Calculated properties

F-43m ZnTe host with copper incorporated at 3.12% of the zinc lattice positions (5.6×10²⁰ cm⁻³), without spin-orbit coupling, r2SCAN+rVV10 cell size and shape kept as before doping, periodically spaced neutral dopants
functional: r2SCAN meta-GGA
remark: not checked against measurements
mean energy of the Cu d level in the valence band (above the valence band edge): -0.42 eV
bottom of the Cu d level in the valence band (above the valence band edge): -0.64 eV
top of the Cu d level in the valence band (above the valence band edge): -0.22 eV
filling of the Cu d level in the valence band: 100 %
share on Cu of the Cu d level in the valence band: 31 %